DFT results

Crystal  Space group  Case  Method  Remark  Result
HfN (hafnium mononitride)  Fm-3m  isolated [100] nanowire with a diameter of 0.44 nm, made, 6 atoms per unit cell, composition Hf₃N₃  r2SCAN  this method missed its lab check on elements' work functions; magnetic here, unlike the bulk, perhaps spuriously  electron work function 2.59 eV
an adlayer of CO on Al/Cu-terminated θ-CuAl2(101)  -  1.41 nm² cell  rev-vdW-DF2  the surface itself rearranges  work function at an adsorbate density of 8.5 nm⁻² 4.83 eV; q_Bader per adsorbate (average, 8.5 nm⁻²) -1.47 e; work function at an adsorbate density of 10.7 nm⁻² 4.83 eV; q_Bader per adsorbate (average, 10.7 nm⁻²) -1.23 e; work function at an adsorbate density of 12.8 nm⁻² 4.78 eV; q_Bader per adsorbate (average, 12.8 nm⁻²) -1.08 e
CoSi₂(111) with Si–Co–Si trilayer termination and 3.6 N atoms nm⁻² adsorbed on the initially clean surface  -  cell area 1.10 nm²  rev-vdW-DF2//r2SCAN+rVV10  a rebuilt layer, which a real surface needn't reach; this coverage is unstable against its neighbours, or a lower structure was missed  E_vac − EF 4.68 eV; work function shift with respect to the unmodified surface -0.61 eV
OsAl  Pm-3m  isolated 0.45 nm thick (100) slab, 3-layer slab, Al-terminated on both sides  RPBE on rescaled r2SCAN geometries  this method missed its lab check on elements' work functions; the relaxation wasn't fully converged  electron work function 3.63 eV
bare Ru(10-10) following hydrogen adsorption, 6.5 × 10¹⁴ cm⁻² H added  -  cell area 0.92 nm²  rev-vdW-DF2//r2SCAN+rVV10  its electronic state is in doubt; r2SCAN+rVV10 missed its lab check on level shifts; r2SCAN+rVV10's magnetism here may be an artefact  E_vac − EF 5.54 eV; work function shift with respect to the unmodified surface 0.53 eV
11.8 F per nm² adsorbed on Ir(111) bearing a (2×2) quarter-monolayer of O in fcc hollows  -  cell area 1.02 nm²  RPBE//r2SCAN+rVV10  a rebuilt layer, which a real surface needn't reach; r2SCAN+rVV10 missed its lab check on level shifts; r2SCAN+rVV10's magnetism here may be an artefact  E_vac − EF 8.14 eV; work function shift with respect to the unmodified surface 2.71 eV
rearranged form of bare C54-TiSi₂(001), after adsorbing 15.3 S per nm²  -  cell area 1.57 nm²  r2SCAN+rVV10  a rebuilt layer, which a real surface needn't reach  E_vac − EF 5.02 eV; work function shift with respect to the unmodified surface 0.52 eV
RuAl (ruthenium monoaluminide)  Pm-3m  isolated [110] nanowire with a diameter of 1.83 nm, made, 84 atoms per unit cell, composition Al₄₂Ru₄₂  RPBE on rescaled r2SCAN geometries  this method missed its lab check on elements' work functions  electron work function 4.22 eV
W (wolfram)  Im-3m  isolated 4.94 nm thick (110) slab, 22-layer slab  RPBE on rescaled r2SCAN geometries  this method missed its lab check on elements' work functions  electron work function 4.66 eV
Ta2N  P-3m1  free-standing 0.81 nm diameter [2-1-10] nanowire, 12 atoms per repeat, as Ta8N4  r2SCAN  this method missed its lab check on elements' work functions; magnetic here, unlike the bulk, perhaps spuriously  electron work function 4.23 eV
Al₃Ti (titanium trialuminide)  I4/mmm  isolated [100] nanowire with a diameter of 1.58 nm, made, D0₂₂ structure, 48 atoms per repeat, Al₃₆Ti₁₂  RPBE on rescaled r2SCAN geometries  this method missed its lab check on elements' work functions  electron work function 3.95 eV
Pt(111) surface with a 2,4-pentanedionate adlayer  -  1.29 nm² cell, acac: acetylacetonate  rev-vdW-DF2  at best metastable in rev-vdW-DF2  work function at an adsorbate density of 6.2 nm⁻² 5.42 eV; q_Bader per adsorbate (average, 6.2 nm⁻²) -0.27 e
TiSi (titanium monosilicide)  Pnma  isolated 1.95 nm thick (100) slab, atomic layers: 24, termination: Ti on Si (both surfaces), as-cut outer layer spacing: 0.86 Å  RPBE on rescaled r2SCAN geometries  this method missed its lab check on elements' work functions  electron work function 2.81 eV
NO-covered Rh(100)  -  A = 1.16 nm²  rev-vdW-DF2  -  work function at an adsorbate density of 0.9 nm⁻² 5.49 eV; q_Bader per adsorbate (average, 0.9 nm⁻²) -0.37 e; work function at an adsorbate density of 3.4 nm⁻² 5.78 eV; q_Bader per adsorbate (average, 3.4 nm⁻²) -0.36 e; work function at an adsorbate density of 5.2 nm⁻² 5.84 eV; q_Bader per adsorbate (average, 5.2 nm⁻²) -0.34 e
adsorbed layer of CH₃CH(CH₂)CH₃ on Al-terminated Ni₂Al₃(10-11)  -  A = 1.21 nm²  rev-vdW-DF2  -  work function at an adsorbate density of 3.3 nm⁻² 3.87 eV; q_Bader per adsorbate (average, 3.3 nm⁻²) -0.76 e; work function at an adsorbate density of 4.1 nm⁻² 4.14 eV; q_Bader per adsorbate (average, 4.1 nm⁻²) -0.73 e; work function at an adsorbate density of 5.0 nm⁻² 4.07 eV; q_Bader per adsorbate (average, 5.0 nm⁻²) -0.72 e